Simulation summary

rock-salt LiCl (space group #225)
functional: DFT (LDA)
hole mass (harmonic mean over directions): 1.197 m_e

PbCdSe2 (space group R-3m)
functional: TPSS
hole mass (harmonic mean over directions): 0.430 m_e

AlScYN$_{3}$ (space group #156)
functional: DFT (PBEsol)
remark: doubtful: the gap is so narrow that the bands may be inverted
hole mass (harmonic mean over directions): 0.423 m_e

ordered In$_{0.25}$Al$_{0.75}$P (space group #115), at the lattice parameters of InGa$_{3}$P$_{4}$
functional: PBEsol+D3
hole mass (harmonic mean over directions): 0.308 m_e

zircon-type VLuO$_{4}$ (space group #141)
functional: DFT (LDA)
remark: doubtful
hole mass (harmonic mean over directions): 8.555 m_e

Ga2AlP2Sb (space group I-4m2), on the lattice of Ga2AlP2As
functional: DFT (PBEsol)
hole mass (harmonic mean over directions): 0.198 m_e

AlGaScN$_{3}$ (space group #156)
functional: PW91
hole mass (harmonic mean over directions): 0.694 m_e

LiI (space group Fm-3m), +1.5% biaxial strain in the (001) plane
functional: DFT (PBE)
hole mass (harmonic mean over directions): 0.673 m_e

ordered Cd$_{0.5}$Zn$_{0.5}$S (space group #115)
functional: DFT (PBE)
hole mass (harmonic mean over directions): 0.324 m_e

ordered Ga$_{0.5}$Sc$_{0.5}$N (space group #160)
functional: DFT (r2SCAN)
hole mass (harmonic mean over directions): 0.824 m_e

Pb$_{3}$SrTe$_{4}$ (space group #221)
functional: DFT (PBE)
hole mass (harmonic mean over directions): 0.143 m_e
shear modulus (Hill average): 20.92 GPa
Young's modulus (Hill average): 52.84 GPa
highest zone-centre vibration of the computed cell: 132.5 cm⁻¹
Poisson's ratio (Hill average): 0.263
longitudinal speed of sound in a polycrystal: 3.040 km/s

B4Sb3P (space group P-43m)
functional: PBEsol+D3(BJ)
hole mass (harmonic mean over directions): 0.351 m_e

Ga3AlP4 (space group I-42m)
functional: DFT (LDA)
hole mass (harmonic mean over directions): 0.240 m_e

NbNaS$_{2}$ (space group #194), -1.5% uniaxial deformation along [0001], cell otherwise fixed
functional: DFT (r2SCAN)
hole mass (harmonic mean over directions): 0.602 m_e

w-BN, +0.75% [11-20]/[0001] shear strain
functional: DFT (PBEsol)
hole mass (harmonic mean over directions): 0.691 m_e
energy relative to the unstrained cell: 0.346 meV/atom
shear stress: 2.498 GPa

B3 BeS
functional: DFT (PBEsol)
hole mass (harmonic mean over directions): 0.452 m_e